Within PET-OMAD-S (machine-learned potential), ordered Rb0.5K0.5ZnAs [P-3m1] (remark: without LO-TO splitting) is found to have a highest phonon wavenumber at q = 0 (without LO–TO splitting) of 240 cm-1. Within DFT-PBEsol, InIrFeHf [F-43m] (-2.4% biaxial strain in the (110) plane) (remark: without LO-TO splitting) is found to have a highest phonon wavenumber at q = 0 (without LO–TO splitting) of 241 cm-1.